scandium manganese silicide (ScMnSi) [P4/nmm, no. 129] by r²SCAN => bulk modulus B_0 116 GPa
TiSi3C4 [Amm2] by PBEsol => bulk modulus B_0 203 GPa